Within r2SCAN meta-GGA, tantalum(III) nitride (TaN) (P6̄m2, no. 187) (WC prototype, tensile loading in the [0001] direction at a fixed negative pressure of magnitude 2 GPa, other stresses relaxed, stress and strain referenced to the hydrostatic state) is found to have a separation of the tantalum–nitrogen neighbours most extended by the load at 12.5% applied tensile strain of 2.334 Å and a separation of the tantalum–nitrogen neighbours most extended by the load at 15% applied tensile strain of 2.357 Å.